Calculated properties

Cl-covered Si(001)-2×1, reaction SiH2(g) + Cl* → SiH2Cl* (insertion in a surface bond) at a surface Ge atom next to Si, 2.36 nm² cell | transition-state theory on r2SCAN+rVV10 (remark: not checked against measurements; a higher saddle may lie on the way; a lower path may exist; a structure isn't fully relaxed) | log10 of the reaction rate per free site in s⁻¹ from the gas at 1 Torr and 1000 °C 4.4
gas-phase reaction Be(OtBu)2 → Be(OtBu) + OtBu | a collision-limit estimate on ωB97M-V//PBE0-D3(BJ) (remark: not checked against measurements) | upper-limit estimate of log10(k∞ / s⁻¹) at T = 200 °C -39.2 | upper-limit estimate of log10(k∞ / s⁻¹) at T = 300 °C -29.1 | upper-limit estimate of log10(k∞ / s⁻¹) at T = 400 °C -21.9
amorphous oxide with a metal composition of In:Ga:Zn = 4:2:3, O atom (bonded to 3 In; 3.98 Å from the defect) at interstitial H (charge -1; as H on metal; nearest metals Zn at 1.8 Å, In at 1.9 Å, Zn at 3.0 Å, Zn at 3.1 Å and In at 3.2 Å) | LAK on r2SCAN geometries (remark: such values missed their lab check; a learned potential made the glass; usually not the lowest form at this charge) | ¹⁷O quadrupolar coupling constant C_Q 4.76 MHz
one In atom on free-standing monolayer 1H-TaS2 with two S vacancies, one in each face and as close as they can be, at the transition state for passing through | rev-vdW-DF2 | out-of-plane distance from the center plane of the sheet 0.02 Å | electrons lost by In according to Bader charge analysis 0.01 e | In magnetic moment (Hirshfeld) 0.00 μB | total magnetic moment 0 μB | nearest-neighbour In–Ta distance 2.66 Å | structural deformation energy of the sheet 2.57 eV
CH3CH2CH2CH3/IrAl(110) with mixed Al/Ir termination | rev-vdW-DF2 (remark: this method missed its lab check on binding energies) | adsorption free energy in the harmonic approximation at 200 °C and 10 Pa 0.69 eV | adsorption free energy in the harmonic approximation at 300 °C and 10 Pa 0.92 eV | adsorption free energy in the harmonic approximation at 400 °C and 10 Pa 1.15 eV
HF-induced rupture of the Si–Si bond in the model silicon cluster Si(SiH3)(OH)2-SiH3 in water with HCl present, 3 more waters included explicitly, 1 mol dm⁻³ etchant with its components already associated, proceeds associatively | ωB97M-V/SMD//B3LYP-D4 (remark: this method missed its lab check) | G(reactant complex) − G(separated reactants) at 25 °C 19.4 kJ/mol | G_rel of the Si–F bond-forming, H-transfer transition state TS1 (25 °C, zero at separated reactants) 66.1 kJ/mol | relative Gibbs energy of the intermediate adduct (25 °C, separated reactants taken as zero) 60.9 kJ/mol | second transition-state free energy at 25 °C for silicon–silicon bond cleavage with 2 hydrogen transfers, referenced to infinitely separated reactants 84.6 kJ/mol | relative Gibbs energy of the post-reaction complex (25 °C, separated reactants as zero) -114.2 kJ/mol
the gas-phase dissociative electron attachment e⁻ + AlMeI2 → AlI2⁻ + CH3 | B2GP-PLYP-D3(BJ)//ωB97X-D3(BJ) (remark: not checked against measurements) | thermodynamic threshold (T = 0 K) 0.77 eV
the gas-phase dissociative electron attachment e⁻ + BHMeCl → BMeCl + H⁻ | ωB97M-V//ωB97X-D3(BJ) (remark: not checked against measurements) | thermodynamic threshold (T = 0 K) 3.72 eV